Computed values

formula & system & theory & remark & result \\
\hline
a-InGaZnO4 & O atom (bonded to 2 In, 1 Ga and 1 Zn; 3.48 Å from the defect) at interstitial H (charge +1; as a hydroxyl; nearest metals Zn at 2.3 Å, Zn at 2.4 Å, Zn at 2.5 Å, In at 2.5 Å and In at 2.7 Å) & HSE06 on r2SCAN geometries & such values missed their lab check; a learned potential made the glass & C_Q(¹⁷O) 1.63 MHz \\
a-SiO2 (4.1 Si-CH3/nm²) & surface Si atom (bonded to 2 O and C, and to O of the adsorbate; 1.8 Å below the adsorbate-free surface's top heavy atom) beside reacted benzaldehyde (turned into C8H9O (with CH3 from the slab, on Si)), areal coverage of 0.69 per square nanometer & HSE06 ΔSCF on r2SCAN+rVV10 geometries & its lab check passed, but had no case like this; one small patch, and a learned potential made the glass; other products may be lower & Si 2p3/2 XPS binding energy referred to the vacuum level of the surface before adsorption and calibrated to a single measured peak 107.03 eV; silicon 2p3/2 core-electron binding energy shift (ΔCEBE) from the same level in the substrate -1.08 eV \\